Relaxed structures from a DFT study of interstitial O near the interface of amorphous Al2O3 on amorphous In3GaZn2O8

They can include metastable forms and reference structures, such as a clean host or a free molecule. Learned potentials proposed many of the starting structures, and made any amorphous part.

A periodic cell (Al52Ga10In30O159Zn20), relaxed in r2SCAN:
271
Lattice="11 0 0 0 11 0 0 0 26.1985" pbc="T T T"
O 0.394 10.126 0.228
O 7.502 9.364 0.31
In 2.488 3.6 0.406
O 9.809 4.808 0.382
O 5.5 7.017 0.543
In 8.131 3.618 0.563
Zn 6.911 0.191 0.722
Zn 3.597 0.298 0.751
Ga 5.676 5.095 0.866
O 5.844 3.02 1.026
In 3.445 7.341 0.954
In 9.411 9.138 1.086
O 1.36 7.774 1.152
O 3.831 5.064 1.297
In 0.201 5.997 1.409
Zn 10.982 2.58 1.571
O 9.147 2.24 1.749
O 3.343 9.624 1.766
O 3.281 2.002 1.885
O 7.179 5.053 1.957
Zn 1.4 9.726 1.955
O 1.08 4.024 2.312
O 9.563 7.4 2.325
O 5.928 0.029 2.466
O 0.873 0.842 2.57
O 8.885 10.473 2.631
In 5.333 2.052 2.736
Zn 8.397 5.964 3.011
O 3.798 6.91 3.055
Zn 3.828 4.866 3.258
O 5.078 7.58 3.293
Ga 10.365 0.166 3.472
Ga 2.339 1.608 3.46
Zn 8.86 2.793 3.54
O 0.268 9.475 3.622
In 4.448 9.669 3.557
O 0.64 6.541 3.653
O 7.153 2.014 3.919
O 4.783 3.502 4.106
O 9.443 4.559 4.054
Ga 10.275 7.792 4.063
In 7.361 10.833 4.225
O 3.639 0.515 4.284
In 0.629 4.445 4.336
Zn 2.34 7.11 4.441
O 9.987 1.525 4.615
O 2.654 5.25 4.85
O 8.518 7.175 4.817
O 6.088 9.31 4.831
O 1.757 2.6 4.91
In 6.375 7.239 5.01
O 2.998 8.756 5.141
Zn 1.21 9.516 5.355
In 6.311 3.009 5.581
O 6.824 5.167 5.704
O 8.894 10.211 5.655
O 10.845 8.116 5.877
Zn 4.427 0.651 6.049
O 6.505 0.755 6.111
In 8.965 5.017 6.101
In 3.029 3.964 6.342
O 0.146 4.876 6.353
In 9.094 1.134 6.498
Zn 1.152 1.583 6.508
O 4.983 6.926 6.487
O 4.525 2.534 6.621
O 8.119 3.09 6.762
In 8.961 8.521 6.922
O 1.23 10.661 6.856
Zn 0.398 6.616 7.068
In 3.834 8.435 7.154
Zn 5.791 5.443 7.396
O 10.602 2.034 7.497
O 9.329 6.486 7.622
O 4.32 10.442 7.609
O 2.108 2.774 7.787
O 1.78 7.823 7.863
O 7.145 8.747 7.944
In 6.453 10.8 8.025
O 4.099 4.728 8.182
Ga 0.933 9.526 8.239
O 8.373 0.602 8.435
In 4 2.549 8.734
O 10.177 9.166 8.779
In 7.755 2.808 8.874
O 5.938 1.738 8.967
O 6.807 4.837 8.955
In 0.359 3.027 9.118
Zn 8.627 5.627 9.243
O 4.322 8.152 9.275
O 9.429 3.883 9.698
Zn 2.298 7.555 9.826
In 6.537 8.181 9.887
O 1.807 9.694 9.858
In 3.967 10.181 9.938
O 3.232 1.118 10.055
In 4.797 5.197 10.135
In 9.219 0.11 10.25
O 6.113 10.226 10.187
Ga 10.156 8.07 10.344
O 10.829 1.361 10.39
O 1.828 3.753 10.396
O 8.496 7.228 10.388
O 0.534 6.926 10.589
Zn 1.459 0.448 10.7
O 4.621 3.251 10.772
O 7.931 1.707 10.914
Zn 5.95 1.688 10.98
O 3.197 6.346 11.075
O 6.002 6.537 11.146
O 9.853 9.529 11.521
Ga 2.968 2.747 11.586
In 1.426 5.331 11.842
In 9.219 2.978 11.876
O 3.724 9.566 12.041
Zn 7.859 6.407 12.129
In 4.479 7.511 12.32
O 2.07 1.291 12.351
O 10.846 4.011 12.407
O 7.906 4.543 12.559
O 5.284 1.236 12.718
O 6.24 8.589 12.688
O 2.886 4.095 12.849
Zn 5.513 10.36 12.844
O 9.984 1.39 13.295
Ga 9.909 8.969 13.307
O 8.69 7.571 13.476
Ga 0.798 1.426 13.627
O 0.613 8.385 13.72
In 2.441 9.485 13.674
O 0.898 5.676 13.996
O 3.376 7.535 14.015
Al 10.953 4.231 14.136
Ga 5.868 2.064 14.229
O 5.657 3.908 14.234
Al 7.51 4.227 14.256
Zn 3.815 4.48 14.384
O 7.683 2.423 14.453
In 7.121 8.495 14.59
O 1.282 10.95 14.613
O 0.914 2.887 14.73
O 6.343 10.45 14.691
O 9.391 9.919 14.825
O 9.414 4.517 14.946
Al 0.735 7.093 14.94
In 9.108 1.075 15.218
O 7.256 5.71 15.328
O 3.031 9.379 15.739
O 10.185 7.251 15.838
O 5.225 1.563 15.941
O 4.019 5.755 15.91
Al 8.956 5.955 15.921
Al 3.611 7.623 15.866
O 5.593 7.665 15.933
O 1.889 6.871 16.223
Al 6.125 0.053 16.311
O 2.982 3.514 16.29
Al 9.742 8.952 16.314
Al 1.789 10.516 16.312
Al 5.747 5.833 16.378
Al 1.2 2.637 16.49
O 8.056 8.454 16.617
O 10.367 2.06 16.677
Al 2.337 5.179 16.709
O 7.814 0.38 16.797
O 2.019 1.143 16.91
Al 4.509 2.854 16.974
O 0.615 4.301 17.039
O 0.247 9.712 16.97
O 5.719 4.16 17.207
Al 9.767 3.562 17.427
O 5.461 9.824 17.386
O 8.869 5.135 17.485
Al 6.508 8.255 17.478
O 8.027 2.861 17.826
O 6.606 6.384 17.946
O 3.817 7.733 17.852
Al 7.255 4.436 18.092
O 2.547 10.245 18.22
Al 4.048 9.389 18.337
Al 7.892 1.21 18.358
O 4.174 2.02 18.468
O 2.513 5.29 18.463
Al 2.504 1.131 18.744
Al 0.802 9.62 18.714
O 1.403 2.583 18.859
Al 2.68 6.954 18.957
O 6.44 0.572 19.149
Al 1.082 4.372 19.132
O 10.162 3.497 19.22
O 1.301 7.994 19.182
O 6.803 8.526 19.223
O 10.132 9.097 19.329
O 9.303 0.891 19.384
O 10.999 5.756 19.45
O 0.755 0.221 19.593
Al 10.857 1.862 19.583
Al 7.186 6.801 19.677
O 7.497 4.714 19.848
Al 10.636 7.437 19.942
Al 5.043 1.501 19.969
Al 9.409 5.048 19.999
O 8.888 6.81 20.056
O 4.493 9.319 20.112
Al 6.346 9.957 20.277
Al 9.452 10.371 20.3
O 3.322 0.838 20.401
O 3.411 6.76 20.541
O 5.894 6.344 20.817
O 5.919 2.762 20.949
O 1.751 4.345 20.957
O 7.931 10.208 21.066
O 0.372 1.932 21.323
Al 6.102 4.581 21.256
Al 4.813 7.733 21.261
O 5.511 0.288 21.359
Al 0.909 0.218 21.508
O 2.001 9.821 21.545
Al 3.741 10.412 21.488
O 9.8 4.67 21.697
Al 2.929 5.49 21.65
O 0.129 7.4 21.651
O 10.359 10.44 21.789
O 6.18 8.71 21.916
O 4.349 4.522 22.134
Al 1.286 3.126 22.177
Al 6.499 1.526 22.289
Al 1.661 8.172 22.397
O 3.626 8.339 22.525
O 8.163 2.121 22.622
Al 0.164 5.745 22.589
Al 7.528 9.525 22.647
O 7.173 4.774 22.741
Al 8.722 3.857 22.824
O 1.94 6.357 22.82
O 2.733 2.372 22.926
O 3.923 10.871 23.304
Al 4.144 3.314 23.41
O 0.65 4.109 23.431
O 0.984 0.437 23.459
O 8.951 8.893 23.507
Al 10.417 10.037 23.49
O 6.928 10.981 23.524
O 5.575 2.289 23.616
Al 2.627 0.866 23.872
O 5.007 6.412 23.949
O 0.71 8.83 23.867
O 10.079 5.949 23.986
Al 6.534 5.679 24.145
Al 4.115 7.861 24.137
Al 8.635 1.624 24.322
Al 5.362 10.697 24.326
O 9.293 3.341 24.443
Al 9.256 7.385 24.465
O 9.829 0.353 24.644
O 7.554 7.003 24.834
O 5.366 8.999 24.802
Al 10.811 4.329 25.063
O 3.991 3.287 25.174
O 2.789 8.06 25.277
Al 0.524 0.723 25.409
O 6.494 4.45 25.415
Al 5.684 2.503 25.489
O 2.346 0.702 25.564
Al 0.997 8.451 25.62
O 7.474 1.77 25.658
O 5.186 0.658 25.807
O 10.231 7.868 25.838
Al 6.516 8.098 25.815
O 0.495 2.48 25.883
O 1.257 5.142 25.92

A periodic cell (Al52Ga10In30O159Zn20, charge -1, net moment 1 μB), relaxed in r2SCAN:
271
Lattice="11 0 0 0 11 0 0 0 26.1985" pbc="T T T"
O 0.342 10.15 0.201
O 9.889 4.805 0.334
O 7.519 9.443 0.273
In 8.211 3.614 0.483
O 5.53 7.107 0.53
In 2.617 3.755 0.572
Zn 6.887 0.245 0.732
Zn 3.577 0.429 0.718
Ga 5.768 5.231 0.988
In 3.465 7.427 1.027
O 5.822 3.102 1.073
O 1.333 7.816 1.141
In 9.405 9.134 1.076
O 3.903 5.213 1.445
In 0.21 6.029 1.373
Zn 0.012 2.59 1.561
O 9.172 2.237 1.74
O 3.281 9.789 1.67
O 7.415 5.051 1.811
O 3.284 2.067 1.915
Zn 1.371 9.777 1.925
O 1.077 4.054 2.286
O 9.572 7.423 2.342
O 5.888 0.065 2.449
O 0.858 0.87 2.542
O 8.877 10.459 2.632
In 5.35 2.087 2.759
Zn 8.45 5.945 3.054
O 3.833 7.508 3.073
O 5.76 6.214 3.211
Ga 10.359 0.166 3.448
Zn 4.177 5.09 3.44
Ga 2.336 1.592 3.459
Zn 8.879 2.764 3.537
In 4.314 9.563 3.487
O 0.286 9.495 3.64
O 0.656 6.561 3.652
O 7.178 1.976 3.94
O 9.489 4.518 4.066
Ga 10.297 7.803 4.082
O 4.725 3.407 4.234
In 7.294 10.747 4.184
O 3.512 0.398 4.301
In 0.699 4.492 4.313
Zn 2.397 7.155 4.321
O 6.055 9.096 4.496
O 10.024 1.491 4.633
O 2.757 5.312 4.837
O 1.77 2.616 4.896
O 8.583 7.125 4.873
In 6.421 7.107 4.957
O 2.973 8.738 5.295
Zn 1.224 9.534 5.382
In 6.324 2.888 5.633
O 8.812 10.15 5.655
O 6.89 5.041 5.781
O 10.858 8.13 5.909
Zn 4.341 0.536 6.041
O 6.385 0.586 6.041
In 9.013 4.925 6.121
In 3.136 3.884 6.221
O 0.184 4.865 6.333
In 9.162 1.04 6.5
Zn 1.157 1.614 6.505
O 5.145 6.943 6.556
O 4.527 2.404 6.665
O 8.142 2.957 6.776
In 8.948 8.446 6.913
O 1.152 10.683 6.89
Zn 0.427 6.599 7.052
In 3.844 8.337 7.198
Zn 5.865 5.393 7.422
O 10.605 2.04 7.509
O 9.358 6.43 7.644
O 4.303 10.371 7.655
O 2.124 2.82 7.754
O 1.773 7.786 7.919
O 7.182 8.746 8.003
In 6.442 10.775 8.018
O 4.16 4.693 8.167
Ga 0.932 9.498 8.246
O 8.376 0.558 8.422
In 3.998 2.541 8.735
O 10.178 9.146 8.81
In 7.793 2.76 8.882
O 5.952 1.712 8.96
O 6.851 4.778 9.007
In 0.396 3.018 9.113
Zn 8.651 5.595 9.264
O 4.333 8.104 9.327
O 9.466 3.853 9.72
Zn 2.294 7.526 9.863
In 6.55 8.175 9.923
O 1.806 9.678 9.872
In 3.96 10.162 9.921
O 3.229 1.112 10.06
In 4.827 5.173 10.128
In 9.248 0.067 10.222
O 6.097 10.222 10.215
O 10.834 1.349 10.397
O 1.845 3.725 10.415
O 8.508 7.199 10.413
Ga 10.165 8.043 10.362
O 0.542 6.906 10.648
Zn 1.462 0.432 10.709
O 4.642 3.229 10.778
O 7.957 1.667 10.914
Zn 5.969 1.647 10.961
O 3.208 6.302 11.093
O 6.017 6.509 11.169
O 9.857 9.508 11.536
Ga 2.997 2.712 11.59
In 9.251 2.948 11.863
In 1.442 5.294 11.865
O 3.726 9.553 12.039
Zn 7.873 6.374 12.141
In 4.483 7.497 12.311
O 2.083 1.265 12.363
O 10.854 3.998 12.443
O 7.939 4.514 12.581
O 5.29 1.23 12.711
O 6.247 8.582 12.681
Zn 5.517 10.352 12.817
O 2.891 4.049 12.87
O 9.999 1.383 13.311
Ga 9.912 8.951 13.315
O 8.692 7.552 13.495
Ga 0.814 1.422 13.639
O 0.617 8.37 13.728
In 2.443 9.476 13.666
O 0.916 5.655 14.032
O 3.384 7.531 14.012
Ga 5.875 2.052 14.223
O 5.668 3.897 14.237
Al 10.96 4.216 14.171
Al 7.52 4.208 14.27
Zn 3.826 4.47 14.389
O 7.687 2.408 14.473
In 7.123 8.501 14.585
O 1.28 10.932 14.611
O 6.342 10.453 14.684
O 0.919 2.868 14.758
O 9.389 9.909 14.829
O 9.421 4.5 14.995
Al 0.741 7.086 14.951
In 9.124 1.069 15.228
O 7.258 5.701 15.332
O 3.049 9.383 15.729
O 10.192 7.249 15.849
O 5.225 1.566 15.941
O 4.023 5.759 15.905
Al 8.95 5.967 15.932
Al 3.62 7.629 15.861
O 5.598 7.67 15.928
O 1.901 6.889 16.23
Al 6.127 0.057 16.305
O 2.984 3.522 16.3
Al 9.747 8.949 16.32
Al 1.802 10.512 16.304
Al 5.748 5.839 16.379
Al 1.208 2.642 16.527
O 8.06 8.444 16.618
O 10.369 2.061 16.7
Al 2.338 5.191 16.704
O 7.815 0.382 16.798
O 2.032 1.138 16.897
Al 4.51 2.858 16.973
O 0.612 4.326 17.016
O 0.256 9.714 16.959
O 5.715 4.168 17.212
Al 9.761 3.585 17.402
O 5.466 9.829 17.381
O 8.861 5.158 17.501
Al 6.509 8.261 17.479
O 8.021 2.877 17.814
O 6.595 6.398 17.948
O 3.831 7.741 17.855
Al 7.247 4.45 18.101
O 2.557 10.245 18.213
Al 4.058 9.396 18.342
Al 7.885 1.227 18.352
O 4.167 2.027 18.465
O 2.513 5.306 18.459
Al 2.498 1.133 18.737
Al 0.807 9.632 18.703
O 1.4 2.603 18.803
Al 2.683 6.968 18.957
O 6.431 0.597 19.144
Al 1.076 4.393 19.123
O 10.164 3.515 19.193
O 1.3 8.005 19.163
O 6.801 8.546 19.224
O 10.129 9.116 19.304
O 9.3 0.902 19.368
O 10.994 5.776 19.429
Al 10.851 1.879 19.547
O 0.766 0.248 19.554
Al 7.179 6.818 19.681
O 7.487 4.739 19.851
Al 10.632 7.454 19.925
Al 5.032 1.527 19.971
Al 9.403 5.063 19.978
O 8.886 6.829 20.041
O 4.492 9.347 20.116
Al 6.336 9.98 20.283
Al 9.438 10.381 20.282
O 3.307 0.863 20.402
O 3.402 6.789 20.551
O 5.887 6.376 20.823
O 5.891 2.807 20.94
O 1.751 4.36 20.939
O 7.924 10.236 21.06
O 0.381 1.956 21.281
Al 6.088 4.617 21.28
Al 4.806 7.755 21.293
O 5.506 0.33 21.359
Al 0.911 0.241 21.481
O 1.995 9.837 21.513
Al 3.732 10.438 21.492
O 0.128 7.434 21.627
O 9.808 4.668 21.659
Al 2.911 5.513 21.653
O 10.363 10.456 21.751
O 6.168 8.758 21.918
Al 1.267 3.153 22.162
O 4.332 4.561 22.152
Al 6.475 1.6 22.289
Al 1.652 8.196 22.387
O 3.609 8.378 22.537
O 8.137 2.196 22.608
Al 0.127 5.776 22.582
Al 7.514 9.58 22.652
O 7.163 4.827 22.754
O 1.911 6.375 22.814
O 2.713 2.426 22.937
Al 8.735 3.945 22.856
O 3.908 10.925 23.295
O 0.971 0.462 23.408
Al 4.113 3.372 23.449
O 0.62 4.131 23.419
O 6.928 0.053 23.523
O 8.941 8.942 23.488
Al 10.416 10.066 23.459
O 5.55 2.352 23.625
Al 2.598 0.909 23.859
O 9.957 5.982 23.877
O 5.007 6.479 23.912
O 0.71 8.859 23.852
Al 6.518 5.727 24.169
Al 4.109 7.917 24.159
Al 8.593 1.637 24.288
Al 5.349 10.784 24.327
Al 9.232 7.422 24.434
O 9.284 3.346 24.453
O 9.807 0.38 24.591
O 7.534 7.069 24.823
O 5.362 9.078 24.787
Al 10.906 4.186 25.11
O 3.976 3.356 25.211
O 2.791 8.083 25.301
Al 0.481 0.743 25.391
O 6.476 4.501 25.436
O 2.296 0.732 25.537
Al 5.679 2.613 25.522
Al 0.994 8.476 25.613
O 7.458 1.817 25.654
O 5.173 0.749 25.799
O 0.416 2.478 25.845
O 10.227 7.866 25.809
Al 6.522 8.182 25.794
O 1.321 5.123 25.91

A periodic cell (Al52Ga10In30O159Zn20, charge -2), relaxed in r2SCAN:
271
Lattice="11 0 0 0 11 0 0 0 26.1985" pbc="T T T"
O 7.649 9.483 0.051
O 0.333 10.165 0.211
In 8.313 3.497 0.265
In 2.527 3.794 0.596
Zn 3.481 0.432 0.782
Ga 5.653 5.145 0.913
O 9.301 5.181 0.928
O 5.953 3.197 1.143
In 3.664 7.622 1.087
In 9.381 9.234 1.074
Zn 6.333 10.504 1.05
O 1.429 7.809 1.177
O 5.512 8.685 1.253
O 3.827 5.229 1.441
In 0.125 6.148 1.39
Zn 0.032 2.562 1.583
O 9.18 2.297 1.71
O 3.124 9.864 1.835
O 3.265 2.105 1.949
Zn 1.249 9.735 1.991
O 1.032 4.088 2.263
O 9.434 7.558 2.385
O 6.511 5.789 2.538
O 0.787 0.913 2.555
Zn 8.441 5.783 2.562
O 5.685 0.156 2.716
O 8.783 10.53 2.659
In 5.319 2.205 2.801
O 3.974 7.272 3.201
Zn 4.027 5.209 3.39
Ga 10.275 0.21 3.475
Ga 2.287 1.569 3.481
Zn 8.822 2.816 3.498
In 4.314 9.521 3.512
O 0.546 6.605 3.623
O 0.177 9.536 3.659
O 7.136 2.044 3.959
O 9.394 4.6 3.961
Ga 10.147 7.811 4.109
O 4.676 3.591 4.233
In 7.241 10.746 4.235
In 0.603 4.51 4.29
Zn 2.305 7.182 4.253
O 3.357 0.354 4.377
O 6.095 8.994 4.419
In 6.327 6.929 4.472
O 9.979 1.583 4.621
O 2.6 5.345 4.84
O 1.719 2.644 4.885
O 8.484 7.202 4.999
O 2.93 8.736 5.23
Zn 1.19 9.557 5.35
O 6.808 5.038 5.619
In 6.288 2.916 5.652
O 8.79 10.228 5.66
O 10.807 8.173 5.907
Zn 4.262 0.53 6.048
O 6.309 0.583 6.027
In 8.906 5.091 5.999
In 3.124 3.913 6.153
O 0.043 4.896 6.286
O 5.148 6.953 6.271
In 9.132 1.123 6.485
Zn 1.159 1.626 6.505
O 4.48 2.408 6.627
O 8.116 3.031 6.768
In 8.818 8.447 6.832
O 1.202 10.694 6.871
Zn 0.359 6.624 7.02
In 3.882 8.294 7.1
Zn 5.854 5.511 7.293
O 10.62 1.953 7.569
O 9.321 6.486 7.643
O 4.283 10.336 7.632
O 2.093 2.896 7.725
O 1.757 7.789 7.877
O 7.153 8.796 8.049
In 6.404 10.805 8.014
O 4.166 4.747 8.079
Ga 0.916 9.502 8.206
O 8.327 0.61 8.391
In 3.962 2.592 8.704
O 10.163 9.221 8.828
O 5.923 1.757 8.925
In 7.765 2.809 8.863
O 6.821 4.86 8.902
In 0.376 3.061 9.099
Zn 8.633 5.632 9.231
O 4.347 8.066 9.248
O 9.441 3.886 9.704
Zn 2.285 7.517 9.8
O 1.785 9.696 9.845
In 3.916 10.142 9.865
O 3.226 1.124 10.016
In 4.833 5.223 10.037
In 6.548 8.211 9.962
In 9.285 0.078 10.133
O 6.029 10.259 10.232
Ga 10.16 8.077 10.348
O 10.823 1.401 10.429
O 1.849 3.755 10.389
O 8.506 7.222 10.417
O 0.533 6.926 10.624
Zn 1.463 0.47 10.685
O 4.632 3.276 10.731
Zn 5.955 1.652 10.924
O 7.954 1.666 10.881
O 3.203 6.32 11.051
O 6.018 6.502 11.159
O 9.858 9.537 11.533
Ga 3.004 2.755 11.572
In 9.274 2.918 11.838
In 1.44 5.32 11.842
O 3.715 9.536 12.012
Zn 7.894 6.361 12.128
O 2.097 1.303 12.343
In 4.483 7.482 12.295
O 10.88 3.976 12.412
O 7.957 4.501 12.561
O 6.249 8.586 12.648
O 5.292 1.245 12.688
Zn 5.524 10.361 12.749
O 2.902 4.084 12.862
O 10.034 1.407 13.341
Ga 9.923 8.965 13.302
O 8.697 7.564 13.481
Ga 0.854 1.435 13.651
O 0.627 8.375 13.733
In 2.463 9.46 13.664
O 0.899 5.666 13.989
O 3.414 7.508 14.012
Al 10.976 4.205 14.137
Ga 5.88 2.049 14.21
O 5.679 3.894 14.227
Al 7.539 4.196 14.252
Zn 3.844 4.488 14.384
O 7.692 2.397 14.468
In 7.122 8.5 14.565
O 6.355 10.457 14.647
O 1.328 10.938 14.61
O 0.952 2.888 14.774
O 9.42 9.915 14.828
Al 0.753 7.077 14.942
O 9.441 4.493 14.953
In 9.141 1.076 15.237
O 7.278 5.679 15.328
O 3.067 9.361 15.723
O 10.205 7.226 15.843
O 5.235 1.557 15.932
O 4.053 5.744 15.925
Al 8.973 5.931 15.92
Al 3.644 7.613 15.869
O 5.625 7.648 15.925
O 1.923 6.866 16.209
Al 6.146 0.047 16.275
O 3.005 3.519 16.343
Al 9.766 8.932 16.306
Al 1.828 10.498 16.313
Al 5.782 5.815 16.39
Al 1.238 2.643 16.548
O 8.075 8.445 16.6
O 10.397 2.061 16.713
Al 2.38 5.197 16.747
O 7.825 0.374 16.793
O 2.048 1.127 16.904
Al 4.528 2.83 16.998
O 0.282 9.675 16.961
O 0.648 4.322 17.085
O 5.74 4.14 17.231
O 5.496 9.82 17.345
Al 9.778 3.556 17.454
O 8.882 5.12 17.484
Al 6.532 8.257 17.472
O 8.045 2.84 17.83
O 3.872 7.736 17.876
O 6.635 6.372 17.952
Al 7.279 4.416 18.122
O 2.57 10.218 18.192
Al 4.1 9.409 18.341
Al 7.889 1.19 18.367
O 4.181 1.975 18.481
O 2.555 5.329 18.499
Al 0.848 9.579 18.709
Al 2.507 1.096 18.762
O 1.414 2.575 18.815
Al 1.116 4.376 19.12
Al 2.803 6.969 19.063
O 6.45 0.578 19.179
O 10.168 3.477 19.241
O 1.361 7.959 19.212
O 6.843 8.535 19.209
O 10.172 9.067 19.317
O 9.316 0.846 19.368
O 0.793 0.214 19.541
Al 10.864 1.836 19.544
O 0.013 5.722 19.51
Al 7.206 6.822 19.674
O 7.547 4.656 19.873
Al 5.028 1.462 19.999
Al 10.669 7.414 19.953
Al 9.412 5.019 20.058
O 8.909 6.798 20.058
O 4.521 9.476 20.057
Al 6.322 9.915 20.32
Al 9.439 10.322 20.287
O 3.298 0.848 20.459
O 3.509 6.743 20.664
O 5.97 6.287 20.814
O 1.829 4.296 20.906
O 5.89 2.788 20.956
O 7.938 10.178 21.092
O 0.394 1.91 21.279
Al 6.143 4.576 21.326
O 5.544 0.314 21.419
Al 0.929 0.199 21.465
O 1.986 9.793 21.503
Al 3.749 10.326 21.519
Al 2.936 5.443 21.69
O 0.15 7.413 21.662
Al 4.944 7.456 21.717
O 10.379 10.417 21.747
O 9.754 4.686 21.771
O 6.196 8.721 21.9
Al 1.345 3.085 22.101
O 4.333 4.477 22.228
Al 6.448 1.623 22.27
Al 1.702 8.175 22.416
Al 0.147 5.788 22.601
O 3.612 8.455 22.581
O 8.117 2.175 22.683
Al 7.552 9.481 22.683
O 1.951 6.351 22.829
Al 8.661 3.916 22.948
O 7.111 4.807 22.855
O 2.718 2.36 22.983
O 0.722 4.111 23.324
O 3.94 10.894 23.34
O 0.971 0.406 23.417
O 5.109 6.659 23.386
Al 10.459 9.994 23.448
Al 4.112 3.287 23.508
O 9.004 8.853 23.486
O 7.033 0.007 23.583
O 5.508 2.217 23.675
Al 2.598 0.83 23.874
O 0.758 8.821 23.888
O 10.148 5.988 24.034
Al 8.338 1.225 24.226
Al 4.168 7.939 24.21
Al 6.406 5.83 24.304
Al 5.386 10.793 24.38
O 9.323 3.536 24.543
Al 9.264 7.383 24.547
O 9.8 0.312 24.561
O 5.455 9.068 24.72
Al 10.972 4.165 24.911
O 7.566 7.07 24.904
O 4.001 3.371 25.283
O 2.844 8.105 25.336
Al 0.445 0.743 25.372
O 6.527 4.442 25.438
O 7.419 1.85 25.545
O 2.265 0.756 25.555
Al 5.724 2.554 25.583
Al 1.046 8.467 25.656
O 0.373 2.5 25.817
O 5.16 0.694 25.912
O 5.339 6.651 25.925
O 10.29 7.847 25.906
O 1.071 5.087 25.963
Al 6.431 8.16 25.982
